Calculated properties

LaTi2Zn9 (R-3m)
functional: r²SCAN
volume: 16 Å³ per atom